[r2SCAN+U] iron(II) ultraphosphate (P-1, #2): stiffness matrix element C45 = 2.0 GPa, stiffness matrix element C46 = -1.4 GPa, stiffness matrix element C56 = 0.1 GPa
[r²SCAN] Ca2GaN (calcium gallium nitride) (P21/m, #11): ε″ (interband, 0.5 eV) = 22, ε″ (interband, 0.75 eV) = 7.1, ε″ (interband, 1 eV) = 3.2, ε″ (interband, 1.25 eV) = 3.6, ε″ (interband, 1.5 eV) = 3.4, ε″ (interband, 2 eV) = 3.6